DFT results

Crystal  Symmetry  System  Functional  Remark  Result
hydrogen-passivated Si₀.₅Ge₀.₅(100)-2×1 surface with a single H bonded to every dimer atom  -  etch step (*Ge)GeH3 + *Ge-H → *Ge + *Ge + GeH4(g) (GeH4 leaving, with a neighbour's H; once the site has reacted with 2 H2), 1.22 nm² cell  r²SCAN+rVV10  may include the relief of strain in an etched pit; one random arrangement of the alloy  zero point correction to the reaction energy (separated products) -0.06 eV
single Re atom on free-standing ML 1H-MoTe₂ with one empty Te column  -  -  r²SCAN+rVV10  not checked against measurements; the path didn't fully converge; may not be converged; leaving the opening costs more  activation energy for penetration of the sheet from the site where it lands 0.46 eV
wurtzite GaN  P63mc  Al on Ga's site next to Mn on Ga's site, charge 0, spin 2, about Cs symmetry, nucleus: Ga with 4 N at 1.94 to 1.95 Å, 3.2 Å from the atom with the most spin, mean of 2 alike  PBEsol on HSE06 geometries  the sign means little, as η is near 1  ⁶⁹Ga nuclear quadrupole coupling eQV_zz/h -3.02 MHz
NO/porous graphene (one molecule, free-standing sheet, one C6 ring removed, 6 rim atoms with one H each)  -  in its physisorption well  r²SCAN+rVV10  -  d(COM–sheet mid-plane) 2.29 Å; lateral center-of-mass offset from the defect center 1.34 Å; angle between the line from the molecule's N to its O and the normal that points away from the sheet 89 degrees; molecular Bader charge -0.07 e; minimum N(molecule)–C(membrane) separation 2.75 Å; minimum N(molecule)–H(membrane) separation 2.63 Å
MgZnO2 (Pmc21) with Al on 12.5% of the Zn sites (2.6×10²¹ cm⁻³)  -  ordered alloy, periodic array of neutral dopants, at the undoped r2SCAN lattice, no spin-orbit coupling  HSE06 on r²SCAN geometries  not checked against measurements  doping-induced valence band edge shift (aligned at the host cores) -0.113 eV; unfolded spectral weight of the valence band maximum 82 %; fraction of the valence band edge state on aluminum 0.1 %; doping-induced conduction band edge shift (aligned at the host cores) -0.347 eV; band-unfolding weight of the CBM state 99 %; percentage contribution of aluminum to the conduction band minimum (CBM) 2.4 %
bare β-Si3N4(0001)  -  reaction Ti(NMe2)3* → Ti(NMe2)2* + NMe2* (further dissociation; following Ti(NMe2)4 → Ti(NMe2)3* + NMe2*; the grafted Ti is bonded to three N of the surface), 1.50 nm² cell  r²SCAN+rVV10  the initial surface has a lower form  calculated initial band gap Eg of the thin slab with its surface states 1.11 eV
substitutional Cl on the Ni sublattice at the NiAl(110)/N-terminated wurtzite AlN(0001̄) coincidence interface  -  one solute atom per 0.93 nm², matched at 8:11 surface cells, rotated by 12.4°, AlN strained by 3.7% and -2.7%  RPBE  not checked against measurements; an idealized interface, with no sites tried inside the AlN; the solute relaxes over 1 Å off that site  solute binding energy at the most stable site relative to a substitutional site in bulk NiAl, negative if bound -2.99 eV
PH₃ adsorbed on H-terminated Ge(110), with one H on each top Ge atom  -  coverage 0.74 per nm², intact  ωB97M-V//r²SCAN+rVV10  not checked against measurements  energy of adsorption, negative when adsorption is favorable -0.18 eV